{"compound": "ThBrCl", "space_group": "P2_1/m", "system": "I(Br) defect, site fraction 1/8", "method": "r2SCAN+D4+SOC", "density of states within about 0.4 eV of the Fermi level [states/eV per atom]": 0.430}
{"compound": "TiNbSe", "space_group": "P4/nmm", "system": "sheet, 2 layers", "method": "r2SCAN+rVV10", "density of states within about 0.2 eV of the Fermi level [states/eV per atom]": 0.573}
{"compound": "Al6Ag5", "space_group": "C2/m", "system": "Cd(Al) defect (next to 2 Ag and 10 Al), site fraction 1/18", "method": "HSE06 hybrid DFT", "density of states within about 0.4 eV of the Fermi level [states/eV per atom]": 0.261}
{"compound": "Bi3Se4", "space_group": "R-3m", "lab value": "a = 4.29, c = 41.1 Å", "method": "r2SCAN+D3(BJ)", "lattice constant a [Å]": 4.316, "lattice constant c [Å]": 37.95}